Simulation summary

Calculations on electron carriers in Ca4AsNSe in #107 with HSE06+SOC yield a thermoelectric power (TEP) at 600 K with doping of 1e+18 per cubic centimetre of -479 uV/K, a thermoelectric power (TEP) at 600 K with doping of 1e+19 per cubic centimetre of -284 uV/K and a thermoelectric power (TEP) at 600 K with doping of 1e+20 per cubic centimetre of -117 uV/K.
With HSE06+SOC, we obtain for AuCsTe in #51 a 900 K conductivity-to-relaxation-time ratio (undoped) of 0.00019 ×10¹⁸ per Ω m s.